formula & system & theory & remark & result \\
\hline
dissociative electron attachment to gas-phase ReO$_2$(NH$_2$) yielding ReO(NH$_2$)⁻ + O & - & B2GP-PLYP-D3(BJ)//ωB97X-D3(BJ) & not checked against measurements; a ground state's spin is unsure & 0 K thermochemical threshold energy 6.02 eV \\
Si(OEt)4 adsorbed on α-cristobalite SiO2(101) with 2.4 OSiMe3 and 2.4 OH per nm² & undissociated, 0.61 molecules/nm² & ωB97M-V//r²SCAN+rVV10 & not checked against measurements; one of several forms of this termination & E$_{ads}$ (negative for stable adsorption) -1.04 eV \\